Relaxed structures from a DFT study of AlH(CH3) adsorbed on Al/Ni-terminated NiAl(110) precovered with 1.2 iPr-dad per nm²

They can include metastable forms and reference structures, such as a clean host or a free molecule. Learned potentials proposed many of the starting structures, and made any amorphous part.

A slab (Al57C17H36N4Ni56), relaxed in rev-vdW-DF2 with the first 56 atoms held:
170
Lattice="14.112 0 0 -4.704 11.6418 0 0 0 25" pbc="T T F"
Ni 0 0 6
Ni 7.056 0 6
Al 4.704 0.832 6
Al 11.76 0.832 6
Ni 2.352 1.663 6
Ni 9.408 1.663 6
Al 0 2.495 6
Al 7.056 2.495 6
Ni 4.704 3.326 6
Ni 11.76 3.326 6
Al 2.352 4.158 6
Al 9.408 4.158 6
Ni 0 4.989 6
Ni 7.056 4.989 6
Al -2.352 5.821 6
Al 4.704 5.821 6
Ni 2.352 6.652 6
Ni 9.408 6.652 6
Al 0 7.484 6
Al 7.056 7.484 6
Ni -2.352 8.316 6
Ni 4.704 8.316 6
Al 2.352 9.147 6
Al 9.408 9.147 6
Ni 0 9.979 6
Ni 7.056 9.979 6
Al -2.352 10.81 6
Al 4.704 10.81 6
Ni 3.528 0 8.037
Ni 10.584 0 8.037
Al 1.176 0.832 8.037
Al 8.232 0.832 8.037
Ni 5.88 1.663 8.037
Ni 12.936 1.663 8.037
Al 3.528 2.495 8.037
Al 10.584 2.495 8.037
Ni 1.176 3.326 8.037
Ni 8.232 3.326 8.037
Al -1.176 4.158 8.037
Al 5.88 4.158 8.037
Ni 3.528 4.989 8.037
Ni 10.584 4.989 8.037
Al 1.176 5.821 8.037
Al 8.232 5.821 8.037
Ni -1.176 6.652 8.037
Ni 5.88 6.652 8.037
Al 3.528 7.484 8.037
Al 10.584 7.484 8.037
Ni 1.176 8.316 8.037
Ni 8.232 8.316 8.037
Al -1.176 9.147 8.037
Al 5.88 9.147 8.037
Ni -3.528 9.979 8.037
Ni 3.528 9.979 8.037
Al 1.176 10.81 8.037
Al 8.232 10.81 8.037
Al 4.673 0.817 10.013
Al 0.014 2.504 10.014
Al 7.054 2.523 10.03
Ni 11.75 3.317 10.044
Ni 4.715 8.353 10.033
Ni -0.015 9.961 9.998
Al -2.366 10.785 10.035
Ni -4.701 11.634 9.997
Ni 7.072 0.03 10.065
Al 11.75 0.815 10.065
Ni 2.36 1.695 10.132
Ni 4.653 3.329 10.103
Al 2.34 4.169 10.118
Al 9.413 4.153 10.072
Ni 0.015 4.995 10.095
Ni 7.08 4.981 10.077
Al 4.693 5.827 10.08
Al 11.742 5.798 10.082
Ni 9.424 6.639 10.053
Ni 2.336 6.659 10.078
Al -0.014 7.489 10.054
Al 7.066 7.484 10.051
Ni -2.358 8.28 10.056
Al 9.414 9.134 10.053
Al 2.372 9.178 10.059
Ni 7.05 9.993 10.069
Al 4.714 10.841 10.123
Ni 9.423 1.676 10.232
Ni 5.815 1.638 11.873
Ni 13.025 1.637 11.899
Ni 1.177 8.358 11.945
Ni -1.219 11.601 11.937
Ni -1.195 6.653 11.991
Ni 5.896 6.671 11.99
Ni 8.269 8.326 11.992
Ni -3.49 9.922 11.991
Al 1.177 0.741 12.125
Ni 1.122 3.216 12.055
Ni 8.195 3.342 12.074
Al -1.2 4.178 12.117
Al 5.85 4.193 12.126
Ni 10.507 4.93 12.108
Ni 3.52 4.977 12.092
Al 3.57 7.559 12.078
Al 5.934 9.099 12.127
Ni 3.497 10.011 12.088
Al 1.082 10.808 12.073
Al 8.109 0.9 12.178
Al 10.761 2.468 12.232
Al 1.128 5.935 12.187
Al 8.218 5.883 12.154
Al 10.583 7.447 12.216
Al -1.162 9.122 12.194
Al 8.332 10.777 12.153
Ni 6.043 11.611 12.176
Al 3.591 2.443 12.386
H 7.75 2.963 13.512
N 2.174 5.209 13.633
N 3.686 11.421 13.704
C 1.454 3.978 13.978
C 5.075 11.331 14.018
Al 9.347 3.747 14.089
C 10.672 0.755 14.246
H -0.793 2.235 14.345
N 3.287 2.391 14.323
H 2.816 7.044 14.325
N 10.535 2.164 14.383
H 0.498 4.2 14.476
H 5.409 10.382 14.465
H 1.76 11.348 14.467
H 11.631 0.393 14.626
H 4.818 1.067 14.672
C 2.114 2.892 14.652
H -2.013 11.388 14.739
C 2.519 6.083 14.799
H 2.727 9.092 14.757
H 4.555 5.345 14.949
C 2.784 11.25 14.882
H 0.458 6.746 15.099
C 3.957 1.447 15.248
H 11.498 3.783 15.296
C 12.923 2.204 15.373
C 11.474 2.685 15.45
H 8.144 5.557 15.379
H 7.495 1.706 15.48
H 1.565 2.426 15.486
C 2.896 9.868 15.517
C 3.085 0.251 15.634
C 3.708 5.588 15.609
C 8.779 4.718 15.71
C 1.314 6.385 15.692
H 13.05 1.181 15.761
C 7.699 0.715 15.911
H -0.58 2.865 16.009
H 3.882 9.705 15.981
H 5.166 2.991 16.216
H 3.444 4.696 16.192
H -1.013 11.165 16.197
H 2.24 0.542 16.279
H 8.732 0.701 16.286
H 9.609 5.148 16.291
H 1 5.497 16.262
H 4.029 6.369 16.317
H 2.134 9.758 16.305
H 8.173 4.095 16.389
H 1.583 7.165 16.42
C 4.477 2.178 16.487
H 7.03 0.567 16.772
C 10.921 2.385 16.846
H 10.933 1.298 17.029
H 9.897 2.75 16.976
H 5.008 1.474 17.143
H 3.643 2.607 17.066
H 11.559 2.858 17.609

A slab (Al57C17H36N4Ni56), relaxed in rev-vdW-DF2 with the first 56 atoms held:
170
Lattice="14.112 0 0 -4.704 11.6418 0 0 0 25" pbc="T T F"
Ni 0 0 6
Ni 7.056 0 6
Al 4.704 0.832 6
Al 11.76 0.832 6
Ni 2.352 1.663 6
Ni 9.408 1.663 6
Al 0 2.495 6
Al 7.056 2.495 6
Ni 4.704 3.326 6
Ni 11.76 3.326 6
Al 2.352 4.158 6
Al 9.408 4.158 6
Ni 0 4.989 6
Ni 7.056 4.989 6
Al -2.352 5.821 6
Al 4.704 5.821 6
Ni 2.352 6.652 6
Ni 9.408 6.652 6
Al 0 7.484 6
Al 7.056 7.484 6
Ni -2.352 8.316 6
Ni 4.704 8.316 6
Al 2.352 9.147 6
Al 9.408 9.147 6
Ni 0 9.979 6
Ni 7.056 9.979 6
Al -2.352 10.81 6
Al 4.704 10.81 6
Ni 3.528 0 8.037
Ni 10.584 0 8.037
Al 1.176 0.832 8.037
Al 8.232 0.832 8.037
Ni 5.88 1.663 8.037
Ni 12.936 1.663 8.037
Al 3.528 2.495 8.037
Al 10.584 2.495 8.037
Ni 1.176 3.326 8.037
Ni 8.232 3.326 8.037
Al -1.176 4.158 8.037
Al 5.88 4.158 8.037
Ni 3.528 4.989 8.037
Ni 10.584 4.989 8.037
Al 1.176 5.821 8.037
Al 8.232 5.821 8.037
Ni -1.176 6.652 8.037
Ni 5.88 6.652 8.037
Al 3.528 7.484 8.037
Al 10.584 7.484 8.037
Ni 1.176 8.316 8.037
Ni 8.232 8.316 8.037
Al -1.176 9.147 8.037
Al 5.88 9.147 8.037
Ni -3.528 9.979 8.037
Ni 3.528 9.979 8.037
Al 1.176 10.81 8.037
Al 8.232 10.81 8.037
Al 4.673 0.817 10.014
Al 0.015 2.504 10.013
Al 7.055 2.523 10.031
Ni 11.751 3.317 10.043
Ni 4.715 8.353 10.032
Ni -0.015 9.962 9.999
Al -2.365 10.784 10.037
Ni -4.698 11.634 9.998
Ni 7.073 0.03 10.065
Al 11.752 0.815 10.063
Ni 2.359 1.692 10.127
Ni 4.655 3.328 10.104
Al 2.342 4.17 10.12
Al 9.414 4.152 10.073
Ni 0.016 4.993 10.094
Ni 7.081 4.98 10.077
Al 4.695 5.827 10.079
Al 11.742 5.798 10.081
Ni 9.424 6.638 10.053
Ni 2.337 6.66 10.078
Al -0.015 7.489 10.053
Al 7.066 7.484 10.051
Ni -2.358 8.28 10.056
Al 9.415 9.134 10.054
Al 2.372 9.179 10.059
Ni 7.051 9.993 10.069
Al 4.715 10.841 10.123
Ni 9.424 1.675 10.233
Ni 5.816 1.639 11.873
Ni 13.028 1.635 11.898
Ni 1.177 8.358 11.943
Ni -1.217 11.601 11.94
Ni -1.197 6.652 11.99
Ni 5.897 6.672 11.991
Ni 8.269 8.325 11.992
Ni -3.488 9.921 11.992
Al 1.181 0.741 12.131
Ni 1.129 3.211 12.055
Ni 8.198 3.341 12.079
Al -1.197 4.176 12.117
Al 5.851 4.195 12.126
Ni 10.51 4.929 12.107
Ni 3.523 4.993 12.095
Al 3.571 7.56 12.078
Al 5.935 9.099 12.127
Ni 3.498 10.012 12.088
Al 1.084 10.808 12.074
Al 8.109 0.899 12.18
Al 10.764 2.466 12.229
Al 1.124 5.932 12.181
Al 8.219 5.882 12.154
Al 10.582 7.447 12.216
Al -1.162 9.121 12.194
Al 8.334 10.775 12.152
Ni 6.046 11.609 12.173
Al 3.586 2.449 12.374
H 7.761 2.963 13.519
N 2.163 5.214 13.631
N 3.692 11.419 13.705
C 1.465 3.967 13.975
C 5.082 11.328 14.015
Al 9.359 3.745 14.09
C 10.681 0.751 14.242
H -0.777 2.217 14.338
N 3.327 2.424 14.32
H 2.743 7.07 14.314
N 10.547 2.161 14.381
H 0.51 4.178 14.479
H 5.415 10.379 14.462
H 1.769 11.345 14.478
H 11.639 0.386 14.621
H 4.932 1.19 14.656
C 2.162 2.916 14.677
H -1.813 11.397 14.744
C 2.479 6.103 14.793
H 2.739 9.089 14.755
H 4.538 5.432 14.949
C 2.795 11.245 14.887
H 0.396 6.694 15.089
C 4.059 1.525 15.243
H 11.523 3.775 15.29
C 12.939 2.187 15.366
C 11.493 2.677 15.445
H 8.169 5.56 15.385
H 7.516 1.699 15.495
C 2.909 9.861 15.517
C 3.252 0.287 15.637
H 1.655 2.478 15.553
C 3.684 5.654 15.607
C 8.803 4.719 15.714
C 1.265 6.371 15.684
H 13.061 1.162 15.752
C 7.719 0.705 15.92
H -0.559 2.843 16.002
H 3.897 9.698 15.978
H 5.204 3.129 16.187
H 3.448 4.761 16.2
H -0.814 11.241 16.213
H 2.387 0.543 16.271
H 8.754 0.686 16.288
H 9.637 5.147 16.29
H 0.984 5.479 16.267
H 3.98 6.452 16.307
H 2.149 9.748 16.306
H 8.197 4.099 16.396
H 1.506 7.169 16.402
C 4.556 2.288 16.471
H 7.055 0.554 16.784
C 10.943 2.381 16.843
H 10.951 1.295 17.027
H 9.92 2.75 16.975
H 5.127 1.614 17.125
H 3.711 2.682 17.057
H 11.583 2.853 17.603

A slab (Al57C17H36N4Ni56), relaxed in rev-vdW-DF2 with the first 56 atoms held:
170
Lattice="14.112 0 0 -4.704 11.6418 0 0 0 25" pbc="T T F"
Ni 0 0 6
Ni 7.056 0 6
Al 4.704 0.832 6
Al 11.76 0.832 6
Ni 2.352 1.663 6
Ni 9.408 1.663 6
Al 0 2.495 6
Al 7.056 2.495 6
Ni 4.704 3.326 6
Ni 11.76 3.326 6
Al 2.352 4.158 6
Al 9.408 4.158 6
Ni 0 4.989 6
Ni 7.056 4.989 6
Al -2.352 5.821 6
Al 4.704 5.821 6
Ni 2.352 6.652 6
Ni 9.408 6.652 6
Al 0 7.484 6
Al 7.056 7.484 6
Ni -2.352 8.316 6
Ni 4.704 8.316 6
Al 2.352 9.147 6
Al 9.408 9.147 6
Ni 0 9.979 6
Ni 7.056 9.979 6
Al -2.352 10.81 6
Al 4.704 10.81 6
Ni 3.528 0 8.037
Ni 10.584 0 8.037
Al 1.176 0.832 8.037
Al 8.232 0.832 8.037
Ni 5.88 1.663 8.037
Ni 12.936 1.663 8.037
Al 3.528 2.495 8.037
Al 10.584 2.495 8.037
Ni 1.176 3.326 8.037
Ni 8.232 3.326 8.037
Al -1.176 4.158 8.037
Al 5.88 4.158 8.037
Ni 3.528 4.989 8.037
Ni 10.584 4.989 8.037
Al 1.176 5.821 8.037
Al 8.232 5.821 8.037
Ni -1.176 6.652 8.037
Ni 5.88 6.652 8.037
Al 3.528 7.484 8.037
Al 10.584 7.484 8.037
Ni 1.176 8.316 8.037
Ni 8.232 8.316 8.037
Al -1.176 9.147 8.037
Al 5.88 9.147 8.037
Ni -3.528 9.979 8.037
Ni 3.528 9.979 8.037
Al 1.176 10.81 8.037
Al 8.232 10.81 8.037
Al 4.676 0.815 10.021
Al 11.755 0.815 10.046
Al 0.009 2.491 10.031
Al 7.052 2.53 10.046
Ni 11.77 3.33 9.999
Ni 4.721 8.339 10.025
Ni -0.005 9.962 10.003
Al -2.364 10.782 10.04
Ni 9.408 11.628 10.009
Ni 7.076 0.032 10.074
Ni 2.358 1.689 10.136
Ni 9.379 1.653 10.144
Ni 4.659 3.326 10.11
Al 2.341 4.164 10.127
Al 9.418 4.154 10.075
Ni 0.016 4.987 10.104
Ni 7.088 4.98 10.078
Al 4.697 5.819 10.083
Al 11.74 5.795 10.089
Ni 9.423 6.639 10.051
Ni 2.339 6.66 10.079
Al -0.014 7.487 10.06
Al 7.07 7.48 10.053
Ni -2.36 8.275 10.055
Al 9.416 9.131 10.055
Al 2.383 9.183 10.072
Ni 7.059 9.991 10.064
Al 4.717 10.824 10.111
Ni 5.827 1.63 11.884
Ni 12.986 1.626 11.928
Ni 1.187 8.359 11.946
Ni -1.219 11.596 11.944
Al 10.703 2.463 12.041
Ni -1.2 6.633 11.996
Ni 5.902 6.659 11.991
Ni 8.277 8.318 11.995
Ni -3.496 9.92 11.993
Al 1.165 0.74 12.137
Ni 1.117 3.202 12.066
Ni 8.249 3.328 12.119
Al -1.211 4.143 12.139
Al 5.871 4.182 12.135
Ni 10.53 4.913 12.136
Ni 3.53 4.983 12.101
Al 3.577 7.563 12.08
Al 5.941 9.086 12.129
Ni 3.555 10.034 12.111
Al 1.098 10.804 12.092
Ni 6.019 11.587 12.107
Al 8.138 0.903 12.2
Al 1.127 5.928 12.179
Al 8.229 5.872 12.159
Al 10.587 7.441 12.223
Al -1.161 9.114 12.191
Al 8.313 10.775 12.178
Al 3.599 2.443 12.386
H 7.822 2.963 13.567
N 2.159 5.211 13.633
N 3.775 11.486 13.738
C 1.453 3.974 13.982
C 5.189 11.495 14.047
Al 9.426 3.725 14.164
N 3.312 2.417 14.323
H 2.735 7.072 14.313
H 5.559 10.53 14.428
H 0.495 4.183 14.48
H 1.859 11.232 14.487
H -0.898 2.255 14.65
C 2.126 2.892 14.649
C 10.638 0.898 14.672
H 4.893 1.155 14.69
H -1.884 11.392 14.742
C 2.471 6.105 14.794
H 3.093 9.088 14.794
N 10.464 2.209 14.885
C 2.885 11.24 14.911
H 11.585 0.489 15.05
H 4.53 5.436 14.957
H 0.385 6.692 15.08
C 4.011 1.503 15.257
H 8.147 5.647 15.262
H 7.411 1.692 15.514
H 1.579 2.411 15.477
C 3.183 0.274 15.639
H 11.487 3.898 15.587
C 3.672 5.655 15.612
C 3.13 9.879 15.557
C 12.894 2.309 15.704
C 8.809 4.861 15.661
C 1.254 6.378 15.68
C 11.461 2.82 15.834
C 7.661 0.714 15.952
H 4.108 9.838 16.062
H 13.036 1.317 16.161
H -0.556 3.007 16.24
H 5.152 3.095 16.227
H 3.434 4.758 16.199
H 9.62 5.369 16.205
H -0.895 11.217 16.214
H 2.318 0.536 16.27
H 0.976 5.492 16.273
H 3.964 6.45 16.317
H 2.354 9.677 16.311
H 8.664 0.776 16.397
H 8.222 4.278 16.392
H 1.492 7.186 16.388
C 4.489 2.26 16.497
H 6.949 0.506 16.765
H 3.632 2.663 17.061
H 5.037 1.583 17.165
C 10.959 2.663 17.271
H 9.942 3.057 17.39
H 10.955 1.598 17.553
H 11.623 3.198 17.968

A slab (Al57C17H36N4Ni56), relaxed in rev-vdW-DF2 with the first 56 atoms held:
170
Lattice="14.112 0 0 -4.704 11.6418 0 0 0 25" pbc="T T F"
Ni 0 0 6
Ni 7.056 0 6
Al 4.704 0.832 6
Al 11.76 0.832 6
Ni 2.352 1.663 6
Ni 9.408 1.663 6
Al 0 2.495 6
Al 7.056 2.495 6
Ni 4.704 3.326 6
Ni 11.76 3.326 6
Al 2.352 4.158 6
Al 9.408 4.158 6
Ni 0 4.989 6
Ni 7.056 4.989 6
Al -2.352 5.821 6
Al 4.704 5.821 6
Ni 2.352 6.652 6
Ni 9.408 6.652 6
Al 0 7.484 6
Al 7.056 7.484 6
Ni -2.352 8.316 6
Ni 4.704 8.316 6
Al 2.352 9.147 6
Al 9.408 9.147 6
Ni 0 9.979 6
Ni 7.056 9.979 6
Al -2.352 10.81 6
Al 4.704 10.81 6
Ni 3.528 0 8.037
Ni 10.584 0 8.037
Al 1.176 0.832 8.037
Al 8.232 0.832 8.037
Ni 5.88 1.663 8.037
Ni 12.936 1.663 8.037
Al 3.528 2.495 8.037
Al 10.584 2.495 8.037
Ni 1.176 3.326 8.037
Ni 8.232 3.326 8.037
Al -1.176 4.158 8.037
Al 5.88 4.158 8.037
Ni 3.528 4.989 8.037
Ni 10.584 4.989 8.037
Al 1.176 5.821 8.037
Al 8.232 5.821 8.037
Ni -1.176 6.652 8.037
Ni 5.88 6.652 8.037
Al 3.528 7.484 8.037
Al 10.584 7.484 8.037
Ni 1.176 8.316 8.037
Ni 8.232 8.316 8.037
Al -1.176 9.147 8.037
Al 5.88 9.147 8.037
Ni -3.528 9.979 8.037
Ni 3.528 9.979 8.037
Al 1.176 10.81 8.037
Al 8.232 10.81 8.037
Al 2.36 4.17 10.047
Ni 7.085 4.968 10.025
Al 4.727 5.827 10.038
Ni 2.368 6.65 10.021
Ni 9.427 6.621 10.036
Al 7.055 7.465 10.024
Ni -2.35 8.303 10.014
Ni 4.699 8.307 10.006
Al 2.352 9.143 10.035
Al 9.397 9.138 10.042
Al -2.356 10.819 10.02
Al 4.689 10.815 10.022
Al 4.689 0.832 10.119
Al 11.748 0.836 10.114
Ni 2.376 1.677 10.092
Ni 9.442 1.676 10.108
Al -0.022 2.477 10.079
Al 7.045 2.473 10.082
Ni 4.703 3.317 10.085
Ni 11.736 3.325 10.095
Al 9.415 4.162 10.065
Ni 0.011 4.994 10.066
Al -2.321 5.834 10.079
Al -0.006 7.472 10.059
Ni 0.019 10.01 10.143
Ni 7.06 10.007 10.133
Ni 2.306 11.639 10.104
Ni 9.364 11.639 10.099
Ni 1.218 8.291 11.932
Ni 8.179 8.26 11.93
Ni 3.539 9.937 11.931
Ni -3.508 9.969 11.919
Ni 1.2 3.336 11.969
Ni 8.236 3.326 11.988
Ni 3.595 5.031 11.955
Ni 10.619 5.035 12.039
Ni 5.912 6.644 11.985
Ni 5.818 11.508 12.029
Al 1.157 0.847 12.123
Al 8.224 0.834 12.124
Ni 5.876 1.612 12.101
Ni 12.907 1.597 12.114
Al -1.115 4.134 12.081
Al 5.941 4.202 12.102
Al 10.528 7.545 12.086
Al -1.202 9.091 12.088
Al 5.847 9.065 12.121
Ni -1.249 11.538 12.054
Al 3.503 2.601 12.205
Al 1.269 5.791 12.165
Al 8.261 5.807 12.203
Ni -1.051 6.649 12.202
Al 3.55 7.477 12.188
Al 10.556 2.605 12.263
Al 8.328 10.735 12.361
Al 1.278 10.754 12.382
N 4.534 1.843 13.654
N 11.566 1.753 13.692
H -0.771 6.667 13.726
C 10.807 0.528 13.954
C 3.764 0.643 13.972
Al 11.637 5.905 13.963
N 7.909 10.537 14.279
N 0.834 10.61 14.294
H 5.313 3.612 14.401
H 1.679 8.718 14.418
H 8.829 8.684 14.384
H 9.847 0.735 14.452
H 2.813 0.876 14.477
H 12.28 3.487 14.555
C 6.711 11.011 14.558
C -0.359 11.111 14.56
C 4.926 2.668 14.842
C 11.96 2.49 14.932
H -3.638 10.438 14.92
H 3.395 10.414 14.906
H -0.129 1.699 14.955
H 6.899 1.778 15.005
H 2.916 3.475 15.111
C 1.424 9.536 15.123
C 8.535 9.478 15.1
H 6.082 10.481 15.29
H -1.007 10.59 15.283
H 9.917 3.144 15.358
C 13.159 1.892 15.659
C 6.053 2.046 15.657
C 3.73 3.046 15.718
H 6.735 8.385 15.676
H -0.412 8.525 15.74
C 2.74 10.047 15.713
C 9.826 10.029 15.713
C 10.78 2.702 15.883
C 11.463 6.117 15.916
C 7.625 8.839 16.14
H 12.892 0.949 16.157
H 5.711 1.139 16.18
H -2.519 7.182 16.166
C 0.5 8.953 16.184
H 3.263 9.232 16.237
H 10.372 9.221 16.224
H 10.461 1.753 16.341
H 3.338 2.178 16.271
H 10.477 5.798 16.284
H -0.6 2.593 16.431
H 6.405 2.761 16.417
H 9.615 10.825 16.443
H 2.562 10.87 16.424
H 4.041 3.799 16.457
H -1.876 5.555 16.463
H 8.182 8.036 16.644
H 11.076 3.377 16.698
H 1.029 8.137 16.698
H 7.3 9.555 16.913
H 0.211 9.696 16.945
